DFT results

| Formula | System | Theory | Remark | Result |
|---|---|---|---|---|
| surface reaction Al(iPr-amd)I2(a) → AlI2(a) + iPr-amd(a) on a slab of Al-terminated Ni2Al3(10-11) | iPr-amd: N,N'-diisopropylacetamidinate | harmonic transition-state theory on RPBE//rev-vdW-DF2 | the barrier may be far too high, as the path may not begin at the reactant's lowest pose; only an estimate, as no saddle converged; the reactant is unbound in this method, so this means little | log10 of the rate constant of the forward reaction in s⁻¹ at 200 °C 6.1; log10 of the rate constant of the forward reaction in s⁻¹ at 300 °C 7.6; log10 of the rate constant of the forward reaction in s⁻¹ at 400 °C 8.6 |
| gaseous MnCp(CO)(SMe2) | name: carbonyl(cyclopentadienyl)(dimethyl sulfide)manganese | ωB97M-V without VV10//ωB97X-D3(BJ) | - | molecular dipole moment 4.58 D |